Calculated properties

DFT-r2SCAN gives the Ca-Ir-Zn compound CaIrZn (C2/m) an ε2^inter(3 eV) of 13 and an ε2^inter(5 eV) of 5.6. DFT-r2SCAN predicts that Li3Sc3HfSe8 (R-3m) has an average Bader charge of Li of 0.91 e, an average Bader charge of Sc of 1.81 e, an average Bader charge of Hf of 2.12 e and an average Bader charge of Se of -1.28 e.